First-principles data

[r²SCAN+rVV10] non-crystalline hafnium aluminum titanium zirconium oxide (Hf₀.₅₇Al₀.₃₁Ti₀.₀₆Zr₀.₀₆O₁.₈₄₅) (remark: a learned potential made the glass): electronic dielectric constant = 4.04, static relative permittivity = 17.9
[r²SCAN+rVV10] non-crystalline zirconium yttrium oxide (Zr₀.₅₂Y₀.₄₈O₁.₇₆) (remark: a learned potential made the glass): electronic dielectric constant = 4.27, static relative permittivity = 20.6
[r²SCAN+rVV10] non-crystalline Al₁₇.₉Y₉.₆Si₇.₆Hf₄.₈O₄₈.₇N₁₁.₄ (remark: a learned potential made the glass): electronic dielectric constant = 3.53, static relative permittivity = 12.5
[r²SCAN+rVV10] non-crystalline Sb-Te-Se (34 at.% Te and 30 at.% Se, balance Sb) (remark: a learned potential made the glass): electronic dielectric constant = 15.5, static relative permittivity = 50.0